Relaxed structures from a DFT study of a free-standing (001) film of 6 cation layers cut from polar orthorhombic (Pca21) HfO2; polar axis c, bare, faces named by its polarization as cut

They can include metastable forms, forms that only their symmetry keeps from distorting, and reference structures, such as a clean host or a free molecule. Many lattices were held, and may come from another functional. Learned potentials proposed many of the starting structures, and made any amorphous part.

A film (12 Hf and 24 O atoms), relaxed in r2SCAN+rVV10:
36
Lattice="5.0147 0 0 0 5.2247 0 0 0 29.2" pbc="T T F"
O 3.032 3.893 7.003
O 0.486 1.312 7.087
Hf 1.835 5.191 7.88
Hf 4.287 2.585 7.962
O 2.854 1.452 8.771
O 0.376 4.101 8.77
O 2.703 4.359 9.671
O 0.099 1.773 9.851
Hf 1.203 3.345 10.578
Hf 3.679 0.626 10.724
O 2.463 2.047 11.413
O 4.789 4.267 11.704
O 2.274 4.552 12.196
O 4.654 1.489 12.512
Hf 3.388 3.039 13.094
Hf 0.86 0.18 13.455
O 2.123 1.733 13.977
O 4.839 3.803 14.39
O 2.338 4.172 14.796
O 0.019 1.015 15.219
Hf 1.27 2.604 15.715
Hf 3.775 4.928 16.112
O 2.536 1.298 16.599
O 4.839 3.355 17.024
O 2.323 3.73 17.447
O 4.606 0.553 17.879
Hf 3.368 2.132 18.37
Hf 0.873 4.483 18.739
O 2.091 0.851 19.259
O 4.786 2.976 19.608
O 2.302 3.255 20.184
O 4.998 0.185 20.508
Hf 1.223 1.655 21.088
Hf 3.763 4.129 21.314
O 2.521 0.416 21.967
O 4.991 2.844 22.197
